Computed values

Formula	Space group	Theory	Computed direct band gap [eV]
chromium molybdate (Cr$_2$Mo$_3$O$_{12}$)	Pbcn, #60	HSE06	4.14